Simulation summary

Calculations on LiIn₃ (Pm3̄m, No. 221) with HSE06 yield a calculated E_gap of 0.00 eV.

Calculations on Fe₅Al (C2/m, No. 12) (spins ferromagnetic) with HSE06 yield a calculated E_gap of 0.00 eV.